Simulation summary

[DFT-PBEsol] Ge1 Na1 P1 (P6_3mc): direction-averaged hole mass mh (harmonic mean) = 0.434 m_0, GH = 27.98 GPa, Hill-averaged Young's modulus = 68.92 GPa, C11 = 109.1 GPa, C12 = 23.49 GPa
[DFT-PBEsol] LiLuNiSn (F-43m): direction-averaged hole mass mh (harmonic mean) = 0.280 m_0, GH = 66.78 GPa, Hill-averaged Young's modulus = 162.3 GPa, C11 = 166.1 GPa, C12 = 59.31 GPa
[DFT (r2SCAN)] Br1 Fr1 I1 Tl1 (P2/m) (remark: doubtful): direction-averaged hole mass mh (harmonic mean) = 1.136 m_0
[optPBE-vdW] Ba1 Pb2 Sn1 Te4 (P2/m) (remark: doubtful): direction-averaged hole mass mh (harmonic mean) = 0.206 m_0
[HLE17] CrGaNbVO8 (Cm) (remark: doubtful): direction-averaged hole mass mh (harmonic mean) = 4.679 m_0
[DFT (LDA)] Pb5 S1 Se3 Te1 (R3m) (remark: doubtful): direction-averaged hole mass mh (harmonic mean) = 0.101 m_0
[BEEF-vdW] Ca3SiO5 (P-43m) (remark: doubtful): direction-averaged hole mass mh (harmonic mean) = 2.140 m_0
[EV93] In1 S3 Sb1 (R3c): direction-averaged hole mass mh (harmonic mean) = 1.057 m_0
[MN15-L] Mg2HgZn2Se5 (I-4m2): direction-averaged hole mass mh (harmonic mean) = 0.478 m_0
[DFT-PBEsol] Cs4Ca2Te3S (Cm): direction-averaged hole mass mh (harmonic mean) = 1.086 m_0, highest Γ-point phonon frequency of the simulation cell = 278.3 1/cm, energy of mixing ΔE_mix (reference states: Cs2CaTe2 and Cs2CaS2, both in space group Ibam) = 3.630 meV/atom
[MS0] F6 Hf1 Sr1 (R-3m) (remark: doubtful): direction-averaged hole mass mh (harmonic mean) = 2.944 m_0
[DFT (r2SCAN)] Cd2 Hg1 Mg1 Se4 (I-42m): direction-averaged hole mass mh (harmonic mean) = 0.279 m_0
[vdW-DF-cx] Mg2Nb2O7 (C2/m): direction-averaged hole mass mh (harmonic mean) = 1.532 m_0
[TASK] K1 Li1 Na1 P1 (R3m) (remark: doubtful): direction-averaged hole mass mh (harmonic mean) = 0.916 m_0
[TASK] As1 Br1 Mg1 Sr1 (P4/nmm): direction-averaged hole mass mh (harmonic mean) = 1.110 m_0
[r2SCAN+D3(BJ)-ATM] B1 Cl2 K1 S3 Zn2 (R32) (remark: doubtful): direction-averaged hole mass mh (harmonic mean) = 1.018 m_0